DFT results

r²SCAN on r²SCAN+rVV10 geometries predicts that an F atom (bonded to Mg of the surface; accepting an H bond from O) of reacted HF (split into F (on Mg) and H (on O)) on bare (100) face of MgO (coverage 0.71 per nm²) (remark: other products may be lower) has an initial-state Bader charge of F (no core hole) of -0.84 e, a q_Bader(F) with the core hole (hole charge included) of -0.01 e and an adsorbate Bader electron gain in the core-hole state (overstates charge transfer) of 0.16.